Simulation summary

2×1-reconstructed Si(001), otherwise Br-terminated, reaction SiHCl3(g) → SiHCl2* + Cl* (dissociative adsorption) at the two atoms of one dimer (bare Si and bare Si), A = 2.36 nm² per surface cell by transition-state theory on HSE06-D3(BJ)//r2SCAN+rVV10 (remark: r2SCAN+rVV10 missed its lab check on barriers) → log10 of the rate of crossing the barrier in s⁻¹ (from the gas at 1 Torr, per free site, 400 °C) 4.0, log10 of the rate of crossing the barrier in s⁻¹ (from the gas at 1 Torr, per free site, 600 °C) 3.4, log10 of the rate of crossing the barrier in s⁻¹ (from the gas at 1 Torr, per free site, 800 °C) 3.0, log10 of the rate of crossing the barrier in s⁻¹ (from the gas at 1 Torr, per free site, 1000 °C) 2.8, log10 of the rate constant of crossing the barrier in s⁻¹ (from the adsorbed state, 400 °C) 10.0, log10 of the rate constant of crossing the barrier in s⁻¹ (from the adsorbed state, 600 °C) 10.5